First-principles data

compound & space group & system & method & remark & result \\
\hline
intermediate of the gas-phase ligand exchange TaCp(CO)4 + AlH3 → TaH(CO)4 + AlH2Cp & - & singlet, with both the old and the new bonds & ωB97X-D3(BJ) & - & Al–C separation for the bond created by the reaction 2.13 Å; Mayer bond order (MBO) of the Al–C bond created during the reaction 0.68 \\
zinc-blende gallium arsenide & F$\bar{4}$3m & pair made of a substitutional N impurity at the As site and a substitutional Si impurity at the As site, charge -1, Cs symmetry, local vibrational mode: the 4th highest of 6 & r²SCAN & - & harmonic vibrational frequency shift on substituting ³⁰Si for the defect's ²⁸Si -10.5 cm-1 \\
clean Pt(111) & - & N atom (bonded to 3 Pt of the surface) of adsorbed atomic N, coverage 0.94 per nm² & r2SCAN+rVV10 & - & distance from adsorbate N to the bonded surface Pt atom 1.93 Å; height z (z = 0 at the top heavy atom of the adsorbate-free surface) 1.0 Å \\
monoclinic hafnium oxide & - & pair made of a substitutional N impurity at the O site and a substitutional Ta impurity at the Hf site, on the O site with 3 Hf neighbours at a mean 2.08 Å, net spin 0 μB at charge +2 and 1 μB at charge +1 & HSE & one charge is never the lowest (negative U); a lower electronic state was found; the carrier changes its orbital on the way; one vibration describes it poorly; the host also self-traps holes; such barriers missed their lab check, and real ones can be far lower & classical barrier for hole capture at charge state +1 (configuration-coordinate diagram) 0.36 eV; non-radiative hole-capture barrier by Marcus theory, starting from charge state +1 0.18 eV \\
hydroxylated hexagonal La2O3(0001), with 10.0 OH per nm² & - & gain peak (mostly the O-H stretch of weakly hydrogen-bonded OH bonded to three La; the highest in wavenumber of 3 such) in the infrared difference spectrum (after less before, reacting groups only, field normal to the surface, 20 cm-1 line width) of the step O-H* + HfCl4 → O-HfCl3* + HCl, 1.2 nm² cell & r2SCAN+rVV10 & not checked against measurements; one of several forms of this termination; the product may have lower forms & increase in infrared intensity per cell (equivalent single line of the same height) 12 km/mol \\
5-layer stack of InSe in AbbA CaaC BccB CaaC AbbA stacking & - & sites lettered from the bottom, anions in capitals & rev-vdW-DF2 with spin-orbit coupling & not checked against measurements & CBM energy at the Γ point referenced to the top-surface vacuum level -5.055 eV; layer 1 contribution to the CBM (layers counted from the bottom) 19 %; layer 2 contribution to the CBM (layers counted from the bottom) 21 %; layer 3 contribution to the CBM (layers counted from the bottom) 21 %; layer 4 contribution to the CBM (layers counted from the bottom) 21 %; layer 5 contribution to the CBM (layers counted from the bottom) 19 % \\
wurtzite-phase ZnO (10$\bar{1}$0) surface without adsorbates & - & etch step SF4(g) → F (on 2 Zn) + SF3 (on 1 O) (SF4 breaking its S-F bond), 1.34 nm² cell & rev-vdW-DF2//r2SCAN+rVV10 & not checked against measurements; a barrierless path may exist; the path starts from an adduct; the saddle covers only a later part of the step; the saddle covers only part of the step & E$_{a}$ (reverse) 0.01 eV \\
gas-phase reaction RuCl2 → RuCl + Cl & - & - & a collision-limit estimate on CCSD(T)//PBE0-D3(BJ) & not checked against measurements; spin-orbit coupling is treated only roughly; the program warned about an electronic state & log10 of the upper limit to the high-pressure-limit rate constant (s⁻¹) at 200 °C -27.6; log10 of the upper limit to the high-pressure-limit rate constant (s⁻¹) at 300 °C -19.9; log10 of the upper limit to the high-pressure-limit rate constant (s⁻¹) at 400 °C -14.5 \\
clean Nb(110) & - & ordered monolayer of the phosphonic acid C12H27O3P (R-PO(OH)2 → RPO3H* + ½ H2, R = dodecyl), 4.34 molecules per nm², 1 per cell & BEEF-vdW on rev-vdW-DF2 geometries & not checked against measurements & grafting energy per molecule from the vapour onto the ungrafted surface (favourable when negative) -3.43 eV; Φ$_{bare}$ 4.68 eV \\
Si(100)-(2×1):Br (one Br on each dimer atom) with 6.8 Br per nm² replaced by F & - & reaction Br(surface) + 1/2 F2(g) → F(surface) + 1/2 Br2(g), 1.18 nm² cell & rev-vdW-DF2//r2SCAN+rVV10 & r2SCAN+rVV10 missed its lab check on metals & ΔE$_{r}$ averaged over coverage from 0 to this value -2.35 eV \\
interstitial H near the interface of SiO2 on the polar faces of GaN & - & 1.8 Å into the amorphous SiO2 from interface 1, the Ga face, (0001), of GaN against SiO2, bonded to 1 O at charge +1, bonded to 1 Ga at charge -1 & HISS & one site in one model; shallow levels aren't counted & stable charge state at the VBM of GaN 1 e; most stable defect charge when the Fermi energy is at the bottom of the GaN conduction band -1 e \\
hexagonal gallium nitride & - & pair made of a substitutional Ge impurity at the Ga site and a substitutional Li impurity at the Ga site, net spin 1 μB at charge 0 and 0 μB at charge -1 & HISS & such barriers missed their lab check, and real ones can be far lower & classical e⁻ capture barrier (CCD curve crossing, q$_{initial}$ = 0) 1.06 eV; Marcus activation energy for electron capture by the defect in charge state 0 1.07 eV; non-radiative hole-capture barrier by Marcus theory, starting from charge state -1 0.03 eV \\
amorphous Ga-Zn oxide (Ga:Zn = 5:1) & - & nearest metal to an H on metal at an O vacancy holding one H (charge +1) & r²SCAN & such values missed their lab check; a learned potential made the glass; some sites include a lasting rearrangement of the glass & site-averaged magnitude of the ⁷¹Ga NMR quadrupolar coupling C_Q (24 such Ga sites) 21.0 MHz; minimum magnitude of C_Q(⁷¹Ga) over 24 such Ga sites 8.5 MHz; maximum absolute ⁷¹Ga quadrupolar coupling constant C_Q among 24 sites where that atom is Ga 31.6 MHz; SD (1σ) of absolute ⁷¹Ga C_Q values (24 Ga sites) 6.1 MHz \\
β-Si3N4(0001) with 6.0 NH2 and 6.0 NH per nm² & - & band of the wag of NH2 bonded to two Si (one mode per cell) at the reacting site before the step N-MoF5* + N2H4 → N-MoF4(NHNH2)* + HF (earlier: MoF6 binds at N-H and loses F as HF; one surface proton had also moved), 1.5 nm² cell & rev-vdW-DF2 & not checked against measurements & infrared intensity I$_{⊥}$ (per cell, field perpendicular to the surface plane) 14 km/mol \\
Os & P63/mmc & Au on Os's site at the I2 stacking fault on (0001) & RPBE on r2SCAN geometries & not checked against measurements; the reference site may not be converged & segregation energy at the site closest to the fault plane (negative = bound) -0.753 eV \\
6-atom Ni nanocluster on a single-layer 1T-PtSe$_{2}$ nanosheet & - & - & r2SCAN+rVV10 & this method missed its lab check; reactions weren't searched for, so a lower one may exist & energy difference E(surface bonds broken) − E(lowest intact form) -5.28 eV \\
amorphous In-Ga-Zn oxide (In:Ga:Zn = 5:1:6) & - & O atom (bonded to 1 In and 4 Zn; to 2 In and 2 Zn without the defect; 3.71 Å from the defect) at interstitial H (charge -1; as a hydroxyl; nearest metals Zn at 2.2 Å, Zn at 2.4 Å, In at 2.5 Å, Zn at 2.7 Å and In at 2.7 Å) & r²SCAN & such values missed their lab check; a learned potential made the glass; it may ionize in a larger cell; metals trap two of the electrons, and in HSE06 such forms are almost never as stable as charge +1 & ¹⁷O quadrupolar coupling constant C_Q 3.31 MHz; quadrupolar asymmetry parameter η$_{Q}$ 0.50 \\
the product complex of the gas-phase protolysis Ir(acac)(CO)2 + (CH3)3CNH2 → Ir((CH3)3CNH)(CO)2 + Hacac & - & singlet; Hacac: acetylacetone (enol), acac: acetylacetonate & PW6B95-D3(BJ)//ωB97X-D3(BJ) & not checked against measurements & relative enthalpy ΔH at 298 K (isolated reactants taken as zero) 91.3 kJ mol⁻¹ \\
amorphous Si4O5N2 & - & reaction Si-N + HCl → Si-Cl + H-N of one molecule with one Si-N bond, at one 1.62 Å bond picked for a low transition state, with the attacked Si bonded to 4 N, and the leaving N to 2 Si at an angle of 142° to the bond, in the product & r2SCAN+rVV10 & a learned potential made the glass; the attacked bond doesn't fully break & separation between the Si under attack and the departing N 1.81 Å; distance between the attacked Si and the Cl of the molecule 2.12 Å; Cl–H distance (Cl from the molecule, H the transferred atom) 3.76 Å; leaving N–transferred H separation 1.02 Å \\
amorphous GaZnO_x (Ga/Zn = 1/1) & - & Zn atom (neighbours O at 1.93, 2.02 and 2.02 Å; nearest metal Zn at 2.65 Å; 1.85 Å from the defect) at an O vacancy holding one H (charge 0; as H on metal; the missing O was bonded to 1 Ga and 3 Zn; nearest metals Zn at 1.8 Å, Ga at 1.9 Å, Zn at 1.9 Å, Zn at 2.0 Å and Zn at 3.7 Å) & HSE06 on r2SCAN geometries & a learned potential made the glass; it may ionize in a larger cell; this form is never the stable one in HSE06 & s-projected atomic spin population (PAW sphere) 0.085 electrons; l = 1 projected spin population in the atom's PAW augmentation sphere 0.065 electrons; net spin of d character in the atom's projector augmented-wave sphere 0.005 electrons \\
interstitial chlorine in amorphous indium gallium zinc oxide (In:Ga:Zn = 1:3:6) & - & mean over sites & HSE & a learned potential made the glass; not checked against measurements; a lower hop is often missed; one hop doesn't show how mobile it is & lowest barrier to a single site-to-site hop of Cl, q = -1 1.36 eV \\
a-InGaZnO (In:Ga:Zn = 1:2:1) & - & In atom (bonded to 5 O; 3.61 Å from the defect) at an O vacancy (charge +2; the missing O was bonded to 2 Ga and 1 Zn; nearest metals Ga at 2.5 Å, Zn at 2.7 Å, Ga at 2.7 Å, Ga at 2.9 Å and Ga at 3.1 Å) & r²SCAN & such values missed their lab check, which had only other elements; a learned potential made the glass & indium-115 quadrupolar coupling C_Q -105 MHz; quadrupolar asymmetry parameter η$_{Q}$ 0.59 \\
Ge(100)-(2×1), with one H on each dimer atom & - & band of the N-C stretch of CH3 bonded to N (mixed with the C-C stretch of CH3 bonded to C; rock of CH3 bonded to C; one mode per cell) at the reacting site after the step Ge-H* + Hf(NEtMe)4 → Ge-NEtMe* + HfH(NEtMe)3, 1.3 nm² cell & rev-vdW-DF2 & the product may have lower forms & mean length of the bonds involved in the stretch 1.460 Å \\
amorphous GaZnO_x (Ga/Zn = 2/1) & - & O atom (bonded to 4 Ga at 1.82 to 2.24 Å), defect-free, quenched sample 5 & HSE06 on r2SCAN geometries & such values missed their lab check; a learned potential made the glass & ¹⁷O quadrupolar coupling constant C_Q 3.25 MHz \\